the reaction BHOC(CH3)(CHC(CH3)(O))* → BOC(CH3)(CHC(CH3)(O))* + H* on Mo(110) | r2SCAN+rVV10//rev-vdW-DF2 (remark: not checked against measurements) | reaction energy (each species adsorbed separately): 0.03 eV
Rh(C2H5)F* → Rh(C2H5)* + F* on Al/Rh-terminated RhAl(110) | RPBE//rev-vdW-DF2 (remark: this method puts whole depositions too far uphill) | reaction energy (each species adsorbed separately): -0.41 eV
loss of one H atom from adsorbed CH2C(OH)CHCO to the Ru(0001) surface, leaving CH2C(O)CHCO* and H* | r2SCAN+rVV10//rev-vdW-DF2 (remark: not checked against measurements) | reaction energy (each species adsorbed separately): -0.61 eV
C2H5* → CH3* + CH2* on Si-terminated tetragonal MoSi2(112) | r2SCAN+rVV10//rev-vdW-DF2 (remark: not checked against measurements) | reaction energy (each species adsorbed separately): -0.11 eV
clean copper (111) surface, reaction SiH2(NEt2)2 → C8H21N2Si* + H* (by C-H scission; SiH2(NEt2)2 = bis(diethylamino)silane), cell footprint 1.48 nm² | r2SCAN+rVV10 (remark: not checked against measurements) | reaction energy (from the separated reactants to the adsorbed products): -0.99 eV
Si(100)-(2×1), with one NH2 and one H on each dimer, and every NH2 on the same side of the row, reaction NH2* + aniline → NHPh* + NH3, 1.18 nm² cell | HSE06-D3(BJ)//r2SCAN+rVV10 (remark: not checked against measurements) | reaction energy (from the separated reactants to the adsorbed products): -0.64 eV | reaction energy (from the separated reactants to the separated products): -0.28 eV | desorption energy of the gaseous product: 0.36 eV
bond cleavage in SiCl2* yielding SiCl* and Cl* on the Ni/Si-terminated (111) facet of NiSi decorated with Si adatoms at 13.0 nm⁻², 1.16 nm² of surface per periodic cell | optB88-vdW//rev-vdW-DF2 (remark: not checked against measurements) | reaction energy (each species adsorbed separately): -0.20 eV
Rh(CH3)(PF3)2 + H → Rh(PF3)2 + CH4 reaction with all species adsorbed on Rh(111) | rev-vdW-DF2 (remark: this method puts whole depositions too far uphill) | reaction energy (each species adsorbed separately): -0.02 eV
reaction Mo(N(CH3)2)(NH)* + H* → Mo(NH)* + HN(CH3)2* on Mo/N-terminated β-Mo2N(001) | optB88-vdW//rev-vdW-DF2 (remark: this method puts whole depositions too far uphill; the program warned about an electronic state) | reaction energy (each species adsorbed separately): 1.16 eV
bare Pt(111), reaction Hf(NMe2)4 → Hf(NMe2)3* + NMe2* (Hf(NMe2)4 = tetrakis(dimethylamido)hafnium) at a full inhibitor layer of acetylacetone (enol) (bound by Hacac → C5H7O2* + ½ H2; 2.4 per nm²), 1.67 nm² cell | rev-vdW-DF2//r2SCAN+rVV10 (remark: not checked against measurements; other bonds change too; the inhibitors move aside, over an unknown barrier) | reaction energy (from the separated reactants to the adsorbed products): -0.03 eV
otherwise H-covered Ge(110), reaction SiH3* + H* → SiH2* + H2(g) (elimination from an adsorbed fragment; the group's H leaves with the other site's H) at two bonded surface atoms (Ge-SiH3 and Ge-H), 1.36 nm² cell | HSE06-D3(BJ)//r2SCAN+rVV10 (remark: not checked against measurements; other bonds change too) | reaction energy (to the separated products): 1.69 eV | reaction energy (to the adsorbed products, before desorption): 1.62 eV | desorption energy of the gaseous product: 0.08 eV
amorphous HfO2 with 6.7 OH per nm², reaction Ru(tmm)(CO)3 → Ru(tmm)(CO)2* + CO (Ru(tmm)(CO)3 = tricarbonyl(trimethylenemethane)ruthenium) at a full inhibitor layer of (dimethylamino)trimethylsilane (bound by SiMe3(NMe2) + H* → SiC3H9* + C2H7N; 2.5 per nm²), 1.19 nm² cell | HSE06-D3(BJ)//r2SCAN+rVV10 (remark: not checked against measurements; one patch of a glass that a learned potential made; the separated products may be too high) | reaction energy (from the separated reactants to the separated products): 1.69 eV
clean tungsten (110) surface, reaction H2 → H* + H*, cell footprint 1.13 nm² | RPBE//r2SCAN+rVV10 (remark: not checked against measurements) | reaction energy (from the separated reactants to the adsorbed products): -1.22 eV
Langmuir–Hinshelwood step F* + Si2H6* → SiH3SiH2* + HF* over silicon-terminated C49-TiSi2(021) (a < c < b cell) | optB88-vdW//rev-vdW-DF2 (remark: not checked against measurements) | reaction energy (each species adsorbed separately): 0.50 eV
Si44N62H26 model of a-SiN:H with 20% hydrogen content, reaction Si-N + NH3 → Si-NH2 + H-N of one molecule with one Si-N bond, one 1.78 Å bond picked for low TS energy and forming Si–N–Si angles of 107° and 120°, with 1 H and 3 N on the attacked Si and 3 Si on the leaving N | PBE0-D3(BJ) on r2SCAN+rVV10 geometries (remark: the same calculation in r2SCAN+rVV10 missed its lab check on reaction energies; the glass is a bond-switching model) | reaction energy (from the free gas and the empty glass, negative if favourable): -0.81 eV
methylated amorphous SiO2 (a model of SiOCH), with 2.8 Si-CH3 and 1.4 OH per nm², reaction O-H* + SiMe3(OMe) → O-SiMe3* + MeOH (SiMe3(OMe) = methoxytrimethylsilane), 1.45 nm² cell | rev-vdW-DF2//r2SCAN+rVV10 (remark: not checked against measurements; one patch of a glass that a learned potential made; the slab may have a lower form) | reaction energy (from the separated reactants to the adsorbed products): -0.81 eV | reaction energy (from the separated reactants to the separated products): -0.41 eV | desorption energy of the gaseous product: 0.40 eV